Calculations on rhombohedral FeZr3F15 (R-3c) with r2SCAN+U yield a Fe c-axis RMS displacement at 298 K of 0.074 Å, a √⟨u_⊥c²⟩ of Fe at 298 K of 0.065 Å, a Zr c-axis RMS displacement at 298 K of 0.055 Å, a √⟨u_⊥c²⟩ of Zr at 298 K of 0.063 Å, a F c-axis RMS displacement at 298 K of 0.101 Å and a √⟨u_⊥c²⟩ of F at 298 K of 0.104 Å. Calculations on trigonal Mn2Co3Ga (P-3m1) with r²SCAN yield a Mn c-axis RMS displacement at 298 K of 0.060 Å, a √⟨u_⊥c²⟩ of Mn at 298 K of 0.060 Å, a Co c-axis RMS displacement at 298 K of 0.062 Å, a √⟨u_⊥c²⟩ of Co at 298 K of 0.062 Å, a Ga c-axis RMS displacement at 298 K of 0.065 Å and a √⟨u_⊥c²⟩ of Ga at 298 K of 0.065 Å. Calculations on GdSI (Pmmn) with r2SCAN+rVV10 yield an rms displacement of I along the a axis at 298 K of 0.116 Å, a b-axis RMS displacement of I at 298 K of 0.242 Å and an I c-axis RMS displacement at 298 K of 0.134 Å. Calculations on MgCdZn2Te4 (I-42m) with r2SCAN+rVV10 yield a Mg c-axis RMS displacement at 298 K of 0.127 Å, a √⟨u_⊥c²⟩ of Mg at 298 K of 0.135 Å, a Cd c-axis RMS displacement at 298 K of 0.134 Å, a √⟨u_⊥c²⟩ of Cd at 298 K of 0.143 Å, a Zn c-axis RMS displacement at 298 K of 0.135 Å and a √⟨u_⊥c²⟩ of Zn at 298 K of 0.133 Å.